Formula, Space group, Case, Theory, Calculated band gap [eV]
Ca₃Zn₂Ga, P4/mmm, +1% biaxial strain in the (100) plane, HSE06 hybrid DFT, 0.00
BaAg₂Sn₂, I4/mmm, -, DFT (PBEsol), 0.00